First-principles data

1. CdMnTi2O6 (space group R3): SevenNet-0 (machine-learned potential) second-order elastic constant C44 32.81 GPa, Poisson's ratio (Voigt–Reuss–Hill average) 0.359, polycrystalline P-wave velocity 6.410 km/s, transverse sound velocity vt of the polycrystalline aggregate 3.004 km/s, Debye temperature derived from elastic moduli 443.1 K